Computed values

SiH(NMe2)3 adsorbed on bare Ge(100), with buckled dimers (p(2×2)), molecularly adsorbed at 0.78 per nm² / r2SCAN+rVV10 / net Bader charge on the adsorbate 0.18 e / vacuum level shift on adsorption -1.74 eV
InGaZnO₄ (amorphous, low density, 5.24 g/cm³), O atom (bonded to 2 Ga and 2 Zn; to 2 Ga and 1 Zn without the defect; 2.75 Å from the defect) at an O vacancy holding two H (charge +2; as one H on metal and a hydroxyl; the missing O was bonded to 2 In and 2 Zn; nearest metals In at 2.0 Å, In at 2.2 Å, Zn at 2.2 Å, Zn at 2.3 Å and Ga at 3.4 Å) / HSE06 on r2SCAN geometries (remark: such values missed their lab check; a learned potential made the glass) / quadrupole coupling C_Q of ¹⁷O 3.50 MHz
alpha-quartz silicon dioxide [P3₂21], Au_{Si}, charge 0, spin 1/2, about C1 symmetry, nucleus: O with 2 Si at 1.61 to 1.63 Å, 2.46 Å from the atom with the most spin / HSE06 hybrid DFT / isotropic ¹⁷O hyperfine coupling a -0.32 MHz / axial ¹⁷O hyperfine coupling b (A∥ = a + 2b) -6.80 MHz / quadrupole coupling eQVzz/h of ¹⁷O -4.76 MHz / field-gradient asymmetry η 0.48 / net spin on the atom (in its Voronoi cell) 0.036 electrons / net p spin on the atom (in its PAW sphere) 0.033 electrons
Mn_2 cluster on the clean GaN(101̄0) surface, not reacted with the substrate / r2SCAN+rVV10 (remark: this method missed its lab check) / energy of the heaped or upright form less the flat-lying form 1.77 eV